{"formula": "Zr3Ni3Sb4", "sg": "I-43d", "xc": "r²SCAN+rVV10 with the gap of HSE06, with independent particles", "optical constant k of the film at 193 nm": 2.42, "refractive index n of the film at 193 nm": 1.81}
{"formula": "Nb₂V₂C₃", "sg": "C2/m, #12", "xc": "r2SCAN", "enthalpy of formation [eV atom⁻¹]": -0.66}